Simulation summary

According to RPBE ΔSCF on r2SCAN+rVV10 geometries, a C atom (bonded to 3 H and N; one of 3 alike) of intact adsorbed NMe3 on pristine NiAl (110) facet (coverage 1.08 × 10¹⁴ cm⁻²) (remark: not checked against measurements; the hole is probably overscreened in this small cell) has a core-level C 1s binding-energy shift (relative to C bonded to 3 H and N in gaseous NMe3, after adding the adsorbate-free surface's work function) of -0.60 eV.
According to PBEsol ΔSCF on r2SCAN+rVV10 geometries, a C atom (bonded to H, N and C; one of 2 alike) of intact adsorbed pyridine on bare CoSi2(111), ending in a Si-Co-Si trilayer (coverage 0.91 per nm²) (remark: not checked against measurements) has a core-level C 1s binding-energy shift (relative to C bonded to H, N and C in gaseous pyridine, after adding the adsorbate-free surface's work function) of -1.02 eV.
According to PBEsol ΔSCF on r2SCAN+rVV10 geometries, a C atom (in C8H21HfO4; bonded to 2 H, O and C; C-O 1.45 Å, C-C 1.51 Å) of reacted Hf(OEt)4 (turned into C8H21HfO4 (with H from the slab, on O)) on α-cristobalite SiO2(101) with 4.9 single silanols per nm² (coverage 0.61 per nm²) (remark: not checked against measurements; other products may be lower) has a core-level C 1s binding-energy shift (relative to C bonded to 2 H, O and C in gaseous Hf(OEt)4) of 0.14 eV.
At the HSE06 ΔSCF on r2SCAN geometries level, a C_N-C_N pair in β-silicon nitride (charge 0, on the N site with 3 Si at 1.73 Å, atom: C with 1 C at 1.70 Å and 3 Si at 1.88 Å, part of the defect) (remark: such values missed their lab check) shows a C 1s BE shift referenced to the carbon-on-silicon defect with charge 0 of -6.05 eV.
At the PBEsol ΔSCF on r2SCAN+rVV10 geometries level, a C atom (in CO; bonded to O, and to Si of the surface) of reacted Mo(CO)6 (split into C5MoO5 (on Si) and CO (on Si)) on bare Si(100), with buckled dimers (p(2×2)) (coverage 0.85 per nm²) (remark: not checked against measurements; other products may be lower; less sure, as electrons probably drifted into a level that the hole pulls down) shows a core-level C 1s binding-energy shift (relative to C bonded to O and Mo in gaseous hexacarbonylmolybdenum) of -1.89 eV.
According to r2SCAN ΔSCF on r2SCAN+rVV10 geometries, a C atom (in C3H9Si; bonded to 3 H and Si; one of 3 alike) of the adsorbed product of the step SiMe3(NMe2) → SiMe3* + NMe2* on bare MgO(100) (coverage 0.71 per nm²) (remark: not checked against measurements; the product may have lower forms) has a XPS chemical shift of C 1s with respect to C bonded to 3 H and one Si in gaseous (dimethylamino)trimethylsilane of -1.25 eV, an initial-state component of the C 1s chemical shift with respect to C with one Si and 3 H neighbours in N,N-dimethyltrimethylsilylamine vapour of -0.21 eV and a relaxation contribution to the C 1s XPS chemical shift (referenced to C with 3 H and one Si as bonded neighbors in TMSDMA vapor) of -1.04 eV.
At the PBEsol ΔSCF on HSE06 geometries level, a C atom (bonded to 4 Si at 1.87 to 1.94 Å; 1.4 Å into the 4H-SiC from the interface at the Si face (0001) of 4H-SiC) in a stack of nitrided SiO2 on the (0001) and (000-1) faces of 4H-SiC (remark: atoms' shifts narrowly missed their lab check; one small model of the interface) shows a C 1s CLS vs. mean BE inside 4H-SiC of 0.04 eV, an initial-state C 1s binding-energy shift, referenced to the average in the 4H-SiC interior of -0.04 eV and a final-state screening component of the C 1s XPS shift from the mean line in the bulk-like region of the 4H-SiC of 0.08 eV.
At the HSE06 ΔSCF on r2SCAN+rVV10 geometries level, a C atom (in C10H14IrO4; bonded to 3 H and C; one of 4 alike) of the adsorbed product of the step O-H* + Ir(acac)3 → O-Ir(acac)2* + Hacac on hydroxylated α-Al2O3(0001) surface with 15.3 bridging OH groups per nm² (coverage 0.73 × 10¹⁴ cm⁻²) (remark: not checked against measurements; the product may have lower forms) shows a core-level C 1s binding-energy shift (relative to C bonded to 3 H and C in gaseous Ir(acac)3) of -1.02 eV.
At the RPBE ΔSCF on r2SCAN+rVV10 geometries level, a C atom (bonded to 3 H and Si, and to W of the surface) of intact adsorbed SiMe3(NHSiMe3) on clean W(110) (coverage 0.88 × 10¹⁴ cm⁻²) (remark: not checked against measurements; at best metastable, as a reacted form is lower) shows a core-level C 1s binding-energy shift (relative to C bonded to 3 H and Si in gaseous SiMe3(NHSiMe3), after adding the adsorbate-free surface's work function) of -0.96 eV.
According to PBEsol ΔSCF on r2SCAN+rVV10 geometries, a C atom (bonded to O and Ru, and to 2 Ru and Al of the surface; one of 3 alike) of intact adsorbed tricarbonyl(1,3-cyclohexadiene)ruthenium on pristine RuAl (110) facet (coverage 1.00 × 10¹⁴ cm⁻²) (remark: not checked against measurements) has a core-level C 1s binding-energy shift (relative to C bonded to O and Ru in gaseous Ru(chd)(CO)3, after adding the adsorbate-free surface's work function) of -2.59 eV.
According to HSE06 ΔSCF on r2SCAN+rVV10 geometries, a C atom (in C2H3O2; bonded to 2 O and C) of reacted acetic acid (split into C2H3O2 (on Zn) and H (on O)) on hydroxylated wurtzite ZnO(0001), with 5.6 bridging OH per nm² (coverage 0.92 per nm²) (remark: not checked against measurements; the slab has an unscreened polarization field; other products may be lower; less sure, as electrons probably drifted into a level that the hole pulls down) has a ΔEB(C 1s) relative to C coordinated by 2 O and one C in AcOH gas of -3.29 eV.
According to PBEsol ΔSCF on r2SCAN+rVV10 geometries, a C atom (bonded to H and 2 C, and to 2 Mo of the surface; one of 2 alike) of intact adsorbed pyrrole on clean Mo(110) (coverage 0.89 × 10¹⁴ cm⁻²) (remark: not checked against measurements) has a core-level C 1s binding-energy shift (relative to C bonded to H and 2 C in gaseous pyrrole, after adding the adsorbate-free surface's work function) of -0.81 eV.
At the PBEsol ΔSCF on r2SCAN+rVV10 geometries level, a C atom (bonded to N and 2 C; C-N 1.37 Å, C-C 1.40 to 1.41 Å) of intact adsorbed benzotriazole on bare Cu(111) (coverage 1.14 per nm²) (remark: not checked against measurements) shows a core-level C 1s binding-energy shift (relative to C bonded to N and 2 C in gaseous benzotriazole, 1.38, 1.40 and 1.41 Å from its heavy neighbours, after adding the adsorbate-free surface's work function) of -0.54 eV.
According to r2SCAN ΔSCF on r2SCAN+rVV10 geometries, a C atom (bonded to 3 C) of intact adsorbed Pt(MeCp)Me3 on bare NiSi(010), in the setting Pnma, whose b is the shortest axis (coverage 0.89 per nm²) (remark: not checked against measurements; the thin slab distorts; the surface is metastable, as it has a lower form; partly dissociated, with a bond stretched by over 18%; at best metastable, as a reacted form is lower) has a core-level C 1s binding-energy shift (relative to C bonded to 3 C and Pt in gaseous Pt(MeCp)Me3, after adding the adsorbate-free surface's work function) of -1.37 eV, an initial-state part of the C 1s shift (relative to C bonded to 3 C and Pt in gaseous Pt(MeCp)Me3, after adding the adsorbate-free surface's work function) of 0.39 eV and a final-state (screening) part of the C 1s shift (relative to C bonded to 3 C and Pt in gaseous Pt(MeCp)Me3, after adding the adsorbate-free surface's work function) of -1.76 eV.
According to r2SCAN ΔSCF on r2SCAN+rVV10 geometries, a C atom (in C2H5Zn; bonded to 2 H, C and Zn) of the adsorbed product of the step O-H* + ZnEt2 → O-ZnEt* + C2H6 on hydroxylated m-HfO2(-111) with terminal and bridging OH coverages of 2.3 and 2.3 nm⁻² (coverage 0.76 × 10¹⁴ cm⁻²) (remark: not checked against measurements; the product may have lower forms) has a core-level C 1s binding-energy shift (relative to C bonded to 2 H, C and Zn in gaseous ZnEt2) of -0.78 eV, an initial-state part of the C 1s shift (relative to C bonded to 2 H, C and Zn in gaseous ZnEt2) of 0.23 eV and a final-state (screening) part of the C 1s shift (relative to C bonded to 2 H, C and Zn in gaseous ZnEt2) of -1.01 eV.
According to PBEsol ΔSCF on r2SCAN+rVV10 geometries, a C atom (in C6H6N; bonded to H and 2 C, and to Co of the surface; one of 2 alike) of the adsorbed product of the step aniline → NHPh* + H* (aniline dissociates at a bond to H) on clean Co(0001) (coverage 1.19 × 10¹⁴ cm⁻²) (remark: not checked against measurements; the product may have lower forms) has a C 1s core-level shift relative to C bonded to H and 2 C in gas-phase aniline (heavy-atom neighbors at 1.39 and 1.40 Å), with the work function of the adsorbate-free surface added of -0.45 eV.